Calculations on a free-standing (111) film of 5 cation layers cut from polar orthorhombic (Pca21) Hf0.5Zr0.5O2 (polar axis c, Hf and Zr in alternate planes, with 1 × (3 O replaced by 2 N) on each face per 45 Å² cell) with r²SCAN+rVV10 (remark: not checked against measurements) yield a percent change in the distance between cation planes 1 and 2 with respect to the bulk (counting from the positively polarized surface) of -3.4 %, a percent change in the distance between cation planes 2 and 3 with respect to the bulk (counting from the positively polarized surface) of 1.6 %, a percent change in the distance between cation planes 3 and 4 with respect to the bulk (counting from the positively polarized surface) of 0.9 % and a percent change in the distance between cation planes 4 and 5 with respect to the bulk (counting from the positively polarized surface) of -2.9 %.

With r²SCAN+rVV10, we obtain for a freestanding HfO2 membrane with (100) faces and 6 cation layers, derived from the antipolar orthorhombic Pbca polymorph (indexed on a 10.0 × 5.2 × 5.0 Å cell, with 2 H2O taken up on each face per 26 Å² cell) (remark: not checked against measurements) a Δd_1,2/d_bulk (cation layers counted from the surface, average of both surfaces) of -0.1 %, a Δd_2,3/d_bulk (cation layers counted from the surface, average of both surfaces) of -0.1 % and a Δd_3,4/d_bulk (cation layers counted from the surface, average of both surfaces) of 0.1 %.

With r²SCAN+rVV10, we obtain for a free-standing (110) slab of tetragonal (P42/nmc) ZrO2 with 6 cation layers (indexed on a 3.6 × 3.6 × 5.2 Å cell, with 2 NH3 taken up on each face per 26 Å² cell) (remark: not checked against measurements; it may have no barrier to the lower form; only metastable) a Δd_1,2/d_bulk (cation layers counted from the surface, average of both surfaces) of -3.5 %, a Δd_2,3/d_bulk (cation layers counted from the surface, average of both surfaces) of 1.7 % and a Δd_3,4/d_bulk (cation layers counted from the surface, average of both surfaces) of -0.4 %.